DFT results

r²SCAN run on Li2La3C (lithium lanthanum carbide) in I4/mmm finished: ΔE_f = 0.06 eV per atom
BEEF-vdW run on GdScO3 (gadolinium scandium oxide) in Pnma finished: ΔE_f = -3.55 eV per atom
r²SCAN run on Mg2Hf3N in R3m (remark: the magnetic order is undecided) finished: magnetization M = 0.11 μB per atom
r²SCAN run on CsRhO2 in P63/mmc finished: mass per unit volume = 7.51 g/cm³, formation energy with respect to competing phases = 151 meV per atom, energy of cohesion = 4.00 eV per atom
r²SCAN run on MnNi3Si8 in Pm-3m finished: shear modulus of elasticity = 69 GPa, tensile modulus = 181 GPa
r2SCAN+rVV10 run on Cs-Pt-In compound CsPt2In3 in P-3m1 finished: E_surf for the lowest-energy termination of the most easily formed face = 0.13 J/m², electron work function for the energetically most favorable surface orientation and termination = 2.40 eV
the study of a defect (r2SCAN+rVV10, against HSE06's band edges, with one trapped carrier's self-interaction removed) run on ZrSnO3 in P21/c, N on O's site finished: formation energy of the defect with the Fermi level at mid-gap, under growth conditions that favour it = 1.95 eV
r²SCAN run on CrSi2-type HfSn2, (10-11) surface plane finished: surface energy per unit area = 1.11 J/m²